Computed values

1. tetragonal Fe2NiPt (space group I4/mmm, no. 139), neutral Ni vacancy defect (Vac_Ni), 32-atom cell: r2SCAN mean outward relaxation of the nearest neighbours around the defect -0.007 Å, max. displacement of host atoms 0.033 Å
2. monoclinic AlCa2F8 (space group C2/m, no. 12), (100) slab, 4.4 Å film: r2SCAN WF 7.09 eV
3. hexagonal Co3Ta (space group P63/mmc, no. 194), (0001) slab, 8.2 Å film: HSE03 WF 4.67 eV
4. zircon-type HfO4Si, Mn dopant on a Hf site (Mn_Hf), 1 in 6: HSE06 computed gap between the highest occupied and lowest unoccupied levels 0.000 eV, cell spin magnetic moment 3 Bohr magnetons, maximum local spin moment 3.757 Bohr magnetons
5. orthorhombic CsKS (space group Pnma, no. 62): SCAN average volume per atom 34.8 A^3/atom
6. Au4Ag (space group I4/mmm), neutral Ag interstitial, 25-atom cell: OFR2 mean density of states in a window of roughly ±0.4 eV centred on EF 0.261 states/eV per atom
7. TiPt4Se8Te2 (space group P3m1): r2SCAN+D3(BJ) a-axis length 3.763 Å, cell parameter along the c axis 27.27 Å
8. monoclinic Cr2N5Zr3 (space group C2/m, no. 12), neutral Zr vacancy defect (Vac_Zr) (site 2 of 2), 30-atom cell, from the pure elements: LDA (remark: doubtful: it includes the strain energy of another functional's geometry) formation enthalpy 3.87 eV
9. tetragonal In9Mg2Sn (space group P4/mmm, no. 123), Ca dopant on a Mg site (Ca_Mg), 1 in 4: HSE06 substitution energy E_sub -1.02 eV
10. V2W3CN4 (space group P3m1), neutral N vacancy (site 3 of 4), 40-atom cell: PBEsol+DMFT long-time d-shell moment in the paramagnet (maximum over sites) 0.100 Bohr magnetons, maximum equal-time d-shell moment 1.717 Bohr magnetons
11. tetragonal CrMnSi2Y (space group I-4m2, no. 119), Ti dopant on a Mn site (Ti_Mn), 1 in 5: PBEsol substitution energy E_sub -0.28 eV
12. IrCu3Al6 (space group P3m1): PBEsol bulk elastic modulus 128 GPa
13. thortveitite-type O7Si2Y2, Mo dopant on an Y site (Mo_Y), 1 in 6: r2SCAN computed widest gap in the density of states around EF 2.644 eV, computed gap between the highest occupied and lowest unoccupied levels 2.644 eV
14. orthorhombic Au3Bi2Mg8 (space group Cmmm, no. 65), (010) slab, 21.9 Å film: HSE06 (remark: doubtful: it includes the strain energy of another functional's geometry) surface energy per unit area 0.59 J m-2
15. orthorhombic AlCu2Ga2NiSc2Zr (space group Amm2, no. 38): PET-OMat-S (machine-learned potential) average volume per atom 16.3 A^3/atom
16. Zn2InAl3O8 (space group R-3m), neutral Al-on-Zn antisite, 28-atom cell, from the pure elements: PBEsol formation enthalpy -0.99 eV